DFT results

[PBE] (100) WMo2 surface (Fmmm), 4.7 Å thick film: work function = 4.03 eV
[r2SCAN] Ga2AlAs3 (P63mc): calculated largest gap near E_F = 1.218 eV, calculated electronic gap between occupied and empty levels = 1.218 eV